Task: estimate the mBEEF result for Cd on the In site in Ba5InSi2 (space group #69) (1 of 4 replaced).
Answer: electronic density of states near the Fermi level (within about 0.4 eV) 0.781 states/eV per atom

Task: estimate the AM05 result for Ga5N3Se3 (space group #25).
Answer: electronic density of states near the Fermi level (within about 0.4 eV) 0.070 states/eV per atom

Q: What does HSE12s give for Ga on the Si site in C2SiTi2W (space group #194) (1 of 8 replaced)?
A: The electronic density of states near the Fermi level (within about 0.4 eV) is 0.358 states/eV per atom.

Q: What does TM give for Mo on the Zr site (7-fold site) in InPb3Zr5 (space group #193) (1 of 20 replaced)?
A: The electronic density of states near the Fermi level (within about 0.4 eV) is 0.656 states/eV per atom.

Task: estimate the r²SCAN result for copper(II) oxide (CuO) (space group #131).
Answer: electronic density of states near the Fermi level (within about 0.4 eV) 0.566 states/eV per atom

Q: What does r²SCAN give for Ir substituting for Ru in MgSc3Ru2 (space group P4/mmm) (1 in 8)?
A: The electronic density of states near the Fermi level (within about 0.4 eV) is 0.492 states/eV per atom.

Task: estimate the HSE06 result for W on the Ti site in N5Ti4 (space group #87) (1 of 16 replaced).
Answer: electronic density of states near the Fermi level (within about 0.4 eV) 0.200 states/eV per atom

Task: estimate the HSE06 result for Sc on the Hf site in Ge2HfTaV2 (space group #99) (1 of 4 replaced).
Answer: electronic density of states near the Fermi level (within about 0.4 eV) 0.308 states/eV per atom

Q: What does r2SCAN+SOC give for Al on the Ti site in titanium(II) sulfide (TiS) (space group #187) (1 of 18 replaced)?
A: The electronic density of states near the Fermi level (within about 0.4 eV) is 0.327 states/eV per atom.

Q: What does GGA-PBEsol give for Ni7Sn (space group #187)?
A: The electronic density of states near the Fermi level (within about 0.4 eV) is 1.437 states/eV per atom, the near-E_F spin polarization is -37.27 % and the largest single-site spin moment (m_max) is 0.576 μB.

Task: estimate the r²SCAN result for Pd substituting for Pt (site 2 of 3) in ZrTi4Pt3Si8 (space group Pm) (1 in 6).
Answer: electronic density of states near the Fermi level (within about 0.4 eV) 0.486 states/eV per atom

Task: estimate the r²SCAN result for a neutral In monovacancy (5-fold site) in In8Sn3Sr3 (space group #12) (calculated in a cell of 28 atoms).
Answer: electronic density of states near the Fermi level (within about 0.4 eV) 0.394 states/eV per atom